Simulation summary

crystal & functional & remark & result \\
\hline
single Li atom on freestanding 1H-TaS$_2$ monolayer with one S vacancy in the top S layer & rev-vdW-DF2 & not checked against measurements & E$_a$ for penetration of the sheet from above, from the landing site 3.73 eV; penetration barrier from below, relative to the landing site 3.48 eV \\
single Cu atom on bicrystalline freestanding monolayer h-BN, 21.8° tilt boundary, 5-7 ring structure with B-B bonds & rev-vdW-DF2 on r2SCAN+rVV10 geometries & not checked against measurements & E$_a$ for penetration of the sheet from above, from the landing site 3.36 eV; penetration barrier from below, relative to the landing site 2.91 eV \\
one Mn atom on a free-standing 1H-MoSe$_2$ sheet with an O impurity on one Se site of the upper surface & rev-vdW-DF2 on r2SCAN+rVV10 geometries & not checked against measurements; assumes that the spin changes freely & E$_a$ for penetration of the sheet from above, from the landing site 1.52 eV; penetration barrier from below, relative to the landing site 0.86 eV \\
Ru adatom on a free-standing 1T-SnS$_2$ monolayer with a nearest-neighbour S divacancy across the layer, one vacancy in the top and one in the bottom face & r2SCAN+rVV10 & not checked against measurements & barrier to cross the sheet from its landing position 1.83 eV \\
one Y atom on free-standing monolayer 1H-MoS2 with one Mo vacancy & RPBE on r2SCAN+rVV10 geometries & not checked against measurements; a trap on the path costs more to leave; leaving the opening costs more & barrier to cross the sheet from its landing position 0.14 eV \\
one Rh atom on free-standing graphene with a 555-777 divacancy & HSE06+rVV10 on r2SCAN+rVV10 geometries & not checked against measurements & barrier to cross the sheet from its landing position 3.70 eV \\
one Zn atom on unsupported 1H-MoS$_2$ monolayer with three S columns removed around a single ring & HSE06+rVV10 on r2SCAN+rVV10 geometries & not checked against measurements; leaving the opening costs more & barrier to cross the sheet from its landing position 1.67 eV \\
Cd adatom on free-standing graphene with a divacancy having 4 edge C atoms substituted by N & HSE06+rVV10 on r2SCAN+rVV10 geometries & not checked against measurements; leaving the opening costs more & barrier to cross the sheet from its landing position 0.68 eV \\
Co single atom on suspended monolayer h-BN with a single V_B defect & r2SCAN+rVV10 & not checked against measurements; assumes that the spin changes freely; leaving the opening costs more & barrier to cross the sheet from its landing position 0.96 eV \\
single Ru atom on freestanding 1H-MoSe$_2$ monolayer with one Se vacancy in the top Se layer & r2SCAN+rVV10 & not checked against measurements; from below, a trap on the path costs more to leave; assumes that the spin changes freely & E$_a$ for penetration of the sheet from above, from the landing site 3.07 eV; penetration barrier from below, relative to the landing site 0.65 eV \\
Y adatom on freestanding h-BN monolayer with one B vacancy and 3 O substituents on its rim & HSE06+rVV10 on r2SCAN+rVV10 geometries & not checked against measurements & barrier to cross the sheet from its landing position 2.50 eV \\
one Ru atom on free-standing pristine monolayer h-BN & RPBE on r2SCAN+rVV10 geometries & not checked against measurements; the top is a crossing of two electronic states & barrier to cross the sheet from its landing position 4.82 eV \\
one K atom on a free-standing 1H-WSe$_2$ sheet with an O impurity on one Se site of the upper surface & r2SCAN+rVV10 & not checked against measurements & E$_a$ for penetration of the sheet from above, from the landing site 8.09 eV; penetration barrier from below, relative to the landing site 7.48 eV \\
one Ag atom on a free-standing 1H-TaS$_2$ sheet with an O impurity on one S site of the upper surface & RPBE on rev-vdW-DF2 geometries & not checked against measurements & E$_a$ for penetration of the sheet from above, from the landing site 3.91 eV; penetration barrier from below, relative to the landing site 4.09 eV \\
one molybdenum atom on an unsupported 1T-phase TiS$_2$ monolayer with one sulfur vacancy on the upper side & RPBE on r2SCAN+rVV10 geometries & not checked against measurements; a trap on the path costs more to leave; assumes that the spin changes freely & E$_a$ for penetration of the sheet from above, from the landing site 0.51 eV; penetration barrier from below, relative to the landing site 1.27 eV \\
one Pd atom on unsupported 1H-MoS$_2$ monolayer with three S columns removed around a single ring & r2SCAN+rVV10 & not checked against measurements; assumes that the spin changes freely; leaving the opening costs more & barrier to cross the sheet from its landing position 1.47 eV \\
one In atom on free-standing graphene with a 555-777 divacancy & r2SCAN+rVV10 & not checked against measurements & barrier to cross the sheet from its landing position 7.19 eV \\
single Cr atom on freestanding 1H-WSe$_2$ monolayer with one Se vacancy in the top Se layer & HSE06+rVV10 on r2SCAN+rVV10 geometries & not checked against measurements; assumes that the spin changes freely & E$_a$ for penetration of the sheet from above, from the landing site 3.77 eV; penetration barrier from below, relative to the landing site 2.15 eV \\
one W atom on free-standing monolayer 1T-SnS2 with one S vacancy in the upper face & RPBE on r2SCAN+rVV10 geometries & not checked against measurements; may not be converged; a trap on the path costs more to leave; from below, a trap on the path costs more to leave & E$_a$ for penetration of the sheet from above, from the landing site 0.38 eV; penetration barrier from below, relative to the landing site 0.19 eV \\
single iron adatom on suspended monolayer HfS$_2$ (1T polytype) without defects & RPBE on r2SCAN+rVV10 geometries & not checked against measurements; may not be converged & barrier to cross the sheet from its landing position 2.95 eV \\
single Ca adatom on suspended graphene with a Stone–Wales (55-77) defect & RPBE on r2SCAN+rVV10 geometries & not checked against measurements & barrier to cross the sheet from its landing position 7.70 eV \\
single Ni atom on suspended h-BN monolayer with a tetravacancy centred on one N whose 6 edge atoms are each terminated by one H & rev-vdW-DF2 on r2SCAN+rVV10 geometries & not checked against measurements; a trap on the path costs more to leave & barrier to cross the sheet from its landing position 0.37 eV \\
single K atom on free-standing graphene with a C monovacancy whose 3 edge atoms are substituted by N & HSE06+rVV10 on r2SCAN+rVV10 geometries & not checked against measurements; assumes that the spin changes freely & barrier to cross the sheet from its landing position 8.61 eV \\
single Ga atom on freestanding graphene with an alternating N/O-substituted divacancy of 4 rim atoms & RPBE on r2SCAN+rVV10 geometries & not checked against measurements & barrier to cross the sheet from its landing position 2.36 eV \\